Simulation summary

| Formula | Space group | Case | observed | Method | Remark | Result |
|---|---|---|---|---|---|---|
| ZrSnGeSiO8 | Imm2, No. 44 | - | - | r2SCAN meta-GGA | - | E_f -2.4 eV per atom |
| ZrO2 | - | (100) film, about 8 Å thick, with Se for the outermost O | - | SCAN | - | electron affinity 4.5 eV |
| In4Se3S | P3m1, No. 156 | neutral selenium vacancy (V_Se) (site 1 of 3), 32-atom cell | - | r2SCAN+D3(BJ) | - | computed largest E_g near the Fermi energy 0.639 eV; computed energy of the lowest unoccupied state relative to the highest occupied state 0.639 eV |
| BiSbSTe2 | R3m | N substituting for S, 1 in 7 | - | PBE+D3(BJ) | - | cell parameter a 4.155 angstrom; lattice parameter c 29.17 angstrom; mean dopant-site bond length (CN = 6) 2.777 angstrom; ΔV_atom/V_atom -1.699 % |
| Ga2AlAsSb2 | Imm2, No. 44 | (010) facet, 8.6 Å film | - | DFT (PBE) | - | electron affinity 3.9 eV |
| Ga2PAs | C2/m, No. 12 | (001) facet, 13.4 Å film | - | DFT (PBEsol) | - | average nearest-neighbour interatomic distance 2.382 angstrom; geometric slab thickness excluding atomic radii 10.95 angstrom; closest atom–atom distance 2.330 angstrom |
| InTe | R3m, No. 160 | sheet, 1 layer | - | MACE-MPA-0 (machine-learned potential) | doubtful: it includes the strain energy of another functional's geometry | E_f -0.4 eV per atom |
| GaAlSb2 | R3m, No. 160 | neutral gallium vacancy (V_Ga), 28-atom cell, from the pure elements | - | PET-MAD-S 1.6+D3(BJ) (machine-learned potential) | - | formation energy 2.7 eV |
| Mn2V2O7 | C2/m, No. 12 | (010) facet, 8.5 Å film | Mn2V2O7 (phase not stated): ionisation energy 5.5 eV (film, UPS) | DFT-LDA | - | ionization potential (IP) 5.0 eV |
| Cd4Se3S | Pm-3m | - | - | r2SCAN meta-GGA | - | cell parameter a 5.637 angstrom |
| PtNiSi2 | Pmc21 | (010) surface, 11.6 Å film | - | r2SCAN meta-GGA | - | average DOS within approximately ±0.2 eV of the Fermi level 0.481 states/eV per atom |
| Sc3In2N5 | I4/mmm, No. 139 | (110) facet, 4.6 Å film | - | r2SCAN meta-GGA | - | ionization potential (IP) 4.2 eV |
| SbSI | Pnma, No. 62 | arsenic at the sulfur position (As_S), 1 in 8 | undoped SbSI (paraelectric, Pnma): optical gap 1.95 eV (300 K, optical absorption edge) | PBE+D3(BJ) | - | computed largest E_g near the Fermi energy 1.039 eV; computed energy of the lowest unoccupied state relative to the highest occupied state 0.000 eV |
| Ba2PCl | R-3m, No. 166 | (11-20) facet, 9.2 Å film | - | HSE06@PBE | - | ionization potential (IP) 3.4 eV |
| ZrTiN2 | P4/mmm, No. 123 | (110) facet, 4.5 Å film | - | PET-OMat-S (machine-learned potential) | - | surface formation energy 1.1 J m-2 |
| MgZnO2 | P3m1, No. 156 | (11-20) facet, 8.2 Å film | Mg0.5Zn0.5O (alloy): band gap 4.5 eV (film, metastable solid solution) | HSE06@PBE | - | computed energy gap 3.9 eV |
| TaMoN | P4/nmm, No. 129 | (100) facet, 7.7 Å film | - | optB88-vdW | - | average DOS within approximately ±0.2 eV of the Fermi level 0.692 states/eV per atom |
| IrPtNiAl3 | P4mm, No. 99 | neutral aluminum vacancy (V_Al) (next to 6 Al, 4 Ir and 4 Ni), 24-atom cell | - | DFT (PBEsol) | - | average DOS within approximately ±0.4 eV of the Fermi level 0.385 states/eV per atom |
| Zn3AlGaO6 | R3m, No. 160 | - | - | HSE06@PBE | - | computed largest E_g near the Fermi energy 2.935 eV; computed energy of the lowest unoccupied state relative to the highest occupied state 2.935 eV |
| GaTe | - | sheet | - | DFT (PBE) | - | electron affinity 3.6 eV |
| Ba2Ca2LiMg3Zn4 | Pm | - | - | DFT (PBE) | - | average distance from Mg to its 12 nearest neighbors 3.296 angstrom; average distance from Li to its 12 nearest neighbors 3.325 angstrom |
| Ga4AlP2As3 | I-4m2 | (100) surface, 7.9 Å film | - | DFT (PBE) | - | ionization potential (IP) 5.1 eV |
| Ta3MoSe8 | Cm, No. 8 | - | - | optB88-vdW | doubtful: it includes the strain energy of another functional's geometry | E_f -0.8 eV per atom |
| V2ON | P4/mmm, No. 123 | - | - | DFT (PBEsol) | doubtful: it includes the strain energy of another functional's geometry | ΔH_mix relative to VO (Fm-3m) and VN (Fm-3m) -16.32 meV atom⁻¹ |